DFT results

Crystal & Symmetry & Theory & Result \\
\hline
Ba2SrMoO6 & I4/m & r²SCAN & mean Bader charge (Ba) 1.60 e; mean Bader charge (Sr) 1.58 e; mean Bader charge (Mo) 2.89 e; mean Bader charge (O) -1.28 e \\
Ba3ScRu2O9 & P-3m1 & r²SCAN & mean Bader charge (Ba) 1.58 e; mean Bader charge (Sc) 2.07 e; mean Bader charge (Ru) 1.96 e; mean Bader charge (O) -1.19 e \\
PbCr3(BO3)4 & R32, no. 155 & r2SCAN+U & mean Bader charge (Pb) 1.68 e; mean Bader charge (Cr) 1.98 e; mean Bader charge (B) 2.42 e; mean Bader charge (O) -1.44 e \\
Sc6AuAl5 & Cmmm & r²SCAN & mean Bader charge (Sc) 1.36 e; mean Bader charge (Au) -1.99 e; mean Bader charge (Al) -1.24 e \\
CaB12H12 & C2/c & r²SCAN & mean Bader charge (Ca) 1.62 e; mean Bader charge (B) 0.50 e; mean Bader charge (H) -0.64 e \\
KS3 & P21/c, no. 14 & r2SCAN+rVV10 & mean Bader charge (K) 0.83 e; mean Bader charge (S) -0.28 e \\
LiCrSnS4 & Imma & r²SCAN & mean Bader charge (Li) 0.88 e; mean Bader charge (Cr) 1.44 e; mean Bader charge (Sn) 1.71 e; mean Bader charge (S) -1.01 e \\
C13H11CuN3O5S & P1, no. 1 & r2SCAN+rVV10 & mean Bader charge (Cu) 1.20 e; mean Bader charge (C) 0.19 e; mean Bader charge (O) -0.84 e; mean Bader charge (N) -0.59 e; mean Bader charge (H) 0.09 e; mean Bader charge (S) 1.27 e \\
TlBeCl3 & C2/m, no. 12 & r2SCAN+rVV10 & mean Bader charge (Tl) 0.79 e; mean Bader charge (Be) 1.72 e; mean Bader charge (Cl) -0.84 e \\
sodium silanide & Pnma, no. 62 & r²SCAN & mean Bader charge (Na) 0.87 e; mean Bader charge (Si) 1.36 e; mean Bader charge (H) -0.75 e \\
Mn5Ge3 & P63/mcm, no. 193 & r²SCAN & mean Bader charge (Mn) 0.48 e; mean Bader charge (Ge) -0.80 e \\
ScHf2NiIr2Al3 & Amm2, no. 38 & r²SCAN & mean Bader charge (Sc) 1.59 e; mean Bader charge (Hf) 1.67 e; mean Bader charge (Ni) -3.04 e; mean Bader charge (Ir) -2.99 e; mean Bader charge (Al) 1.36 e \\